First-principles data

Crystal  Case  Method  Remark  Result
amorphous In-Zn-O with In:Zn = 2:1  In atom (bonded to 6 O; 3.38 Å from the defect) at interstitial H (charge +1; as a hydroxyl; nearest metals In at 2.4 Å, In at 2.7 Å, In at 2.8 Å, In at 2.9 Å and In at 3.3 Å)  HSE06 on r2SCAN geometries  such values missed their lab check, which had only other elements; a learned potential made the glass  C_Q(¹¹⁵In) 339 MHz
the gas-phase dissociation SiI(OMe)3⁻ → Si(OMe)3⁻ + I  -  ωB97M-V//ωB97X-D3(BJ)  not checked against measurements; the ion is at best metastable  energy change on dissociation at 0 K 1.98 eV
the reactant complex of the gas-phase protolysis RhCl3 + CH3OH → Rh(CH3O)Cl2 + HCl  singlet  PBE0-D3(BJ)//ωB97X-D3(BJ)  not checked against measurements; a ground state's spin is unsure  ΔH(298 K) relative to separated reactants -99.5 kJ mol⁻¹
a-InGaZnO (In:Ga:Zn = 3:2:1)  Zn atom (bonded to 4 O; 3.89 Å from the defect) at an O vacancy holding one H (charge +1; as H on metal; the missing O was bonded to 2 In and 1 Zn; nearest metals In at 1.9 Å, Zn at 2.3 Å, In at 2.6 Å, Ga at 2.9 Å and Ga at 3.3 Å)  r2SCAN  such values missed their lab check; a learned potential made the glass; includes a lasting rearrangement of the glass  ⁶⁷Zn C_Q 23.3 MHz; EFG asymmetry parameter η 0.42
4H-silicon carbide  substitutional chlorine on the carbon site (ClC), lowest-energy structure taken separately for each charge  r2SCAN  the spin is unsure; not checked against measurements  relaxation volume in charge state +1 with the Fermi level at the valence band maximum 12.0 Å3; charge-state +1 relaxation volume, Fermi level pinned to the conduction band edge 12.4 Å3; rate of change of the formation energy with equibiaxial tensile strain in (001), charge +1, Fermi level at the top of the valence band -377 meV/%; minimum ∂E_form/∂ε over orientations, uniaxial tension along [100] with lateral relaxation, charge state +1, Fermi level at Ev -163 meV/%; formation energy change per unit tensile strain under [100] uniaxial stress, highest value over orientations, q = +1, EF at the valence band maximum -125 meV/%
isolated neutral H–Co atom pair  lowest-lying state found, measured from the free-atom dissociation limit  scalar-relativistic r2SCAN  not checked against measurements; r2SCAN's free Co atom has a configuration that isn't the lowest in CCSD(T)  interatomic potential energy U(r) at r = 0.8 Å 9.393 eV; interatomic potential energy U(r) at r = 0.9 Å 4.431 eV; interatomic potential energy U(r) at r = 1 Å 1.328 eV; interatomic potential energy U(r) at r = 1.1 Å -0.586 eV; interatomic potential energy U(r) at r = 1.2 Å -1.722 eV
trilayer slab of one MoSe2 layer beneath two WSe2 layers with atomic planes in the sequence AbA BaB AbA  bottom-up stacking notation, uppercase anions, strained into a commensurate 1×1 cell  rev-vdW-DF2 with spin-orbit coupling  not checked against measurements  energy of the valence band top at K measured from the vacuum level above -5.091 eV; layer-resolved VBM weight (layer 1, numbered bottom to top) 0.00 %; layer-resolved VBM weight (layer 2, numbered bottom to top) 2 %; layer-resolved VBM weight (layer 3, numbered bottom to top) 98 %; CB edge position (0.53 of the way from the zone centre to K) vs. top vacuum level -4.129 eV; CBM weight on layer 1 from the bottom 48 %
gas-phase ion-pair formation e⁻ + Mo(EtCp)2H2 → Mo(EtCp)H2⁺ (rearranged) + EtCp⁻ + e⁻  -  ωB97M-V//ωB97X-D3(BJ)  not checked against measurements  0 K thermochemical threshold energy 9.62 eV